According to r2SCAN ΔSCF on r2SCAN+rVV10 geometries, a Hf atom (in C3H8HfN; bonded to N, and to 3 O of the surface) of the adsorbed product of the step O-H* + (O)2Hf(NEtMe)2* → (O)3Hf(NEtMe)* + HNEtMe (earlier: Hf(NEtMe)4 binds at O-H and loses NEtMe as HNEtMe, then the grafted group loses NEtMe as HNEtMe to another O-H) on hydroxylated m-HfO2(-111) slab with 2.3 singly coordinated and 2.3 bridge-bonded OH groups per nm² of surface (at a coverage of 0.76/nm²) (remark: its lab check passed, but had no case like this; the product may have lower forms; less sure for a transition metal in a compound) has a Hf 4f7/2 binding energy shift relative to the substrate peak of -0.46 eV, a Hf 4f7/2 BE shift from the substrate line (initial-state part only) of -0.67 eV and a final-state relaxation term in BE(Hf 4f7/2) − BE(substrate Hf 4f7/2) of 0.21 eV.